Calculated properties

bare MgO (100) substrate, surface Mg atom (bonded to H and 5 O; level with the adsorbate-free surface's top heavy atom) beside intact adsorbed SiH2(NEt2)2, areal coverage of 0.57 per square nanometer by HSE06 ΔSCF on r²SCAN+rVV10 geometries (remark: its lab check passed, but had no case like this; its calibration, in a metal, may not carry over) → core-level Mg 2p3/2 binding energy (from the vacuum level of the adsorbate-free surface, calibrated to one measured line) 53.73 eV